Simulation summary

According to r²SCAN, off-center F on Si's site in CoSi2 (space group Fm-3m) (remark: not checked against measurements) has a ΔEf relative to the most stable F site (Co-rich limit set by E_f = 0 for a native defect) of 0.97 eV.